DFT results

1. a free-standing (001) film of 3 cation layers cut from polar orthorhombic (Pca21) Hf0.5Zr0.5O2, polar axis c, Hf and Zr in alternate planes, with 2 H2O taken up on each face and 1 × (H⁺ taken off on the positive face and H⁺ added on the negative face) per 26 Å² cell: r2SCAN+rVV10 (remark: not checked against measurements; sensitive to the arrangement of H; the k-mesh can miss a band edge) electron affinity (from the bulk band edge, polarization's positive face) 1.57 eV, electron affinity (from the bulk band edge, polarization's negative face) 1.10 eV
2. isolated slab with 6 metal-atom layers built from bulk antipolar Pbca HfO2 in the (100) orientation, uncapped and unpassivated, modeled in a 1×2 cell, hkl referred to a 10.0 × 5.2 × 5.0 Å unit cell: one-shot HSE06 on r2SCAN+rVV10 orbitals and geometries (remark: not checked against measurements; the k-mesh can miss a band edge) electron affinity (from the bulk band edge, mean of both faces) 2.54 eV
3. substrate-free ZrO2 film with a thickness of 8 cation layers, cut parallel to the (110) plane of the polar Pca21 crystal, ε_biaxial = +3%, bare slab, polar axis ∥ [001]: r2SCAN+rVV10 (remark: not checked against measurements; the k-mesh can miss a band edge) electron affinity (from the bulk band edge, mean of both faces) 1.83 eV